Simulation summary

Calculations on the (10-10) surface of InGaS3 in R32 (7.4 Å film) with HSE06@PBE yield an ionization potential (IP) of 7.01 eV. With PBE, we obtain for the (11-20) surface of Si2GeSn in R3m (10.3 Å film, hydrogen-capped) an ionization potential (IP) of 4.54 eV.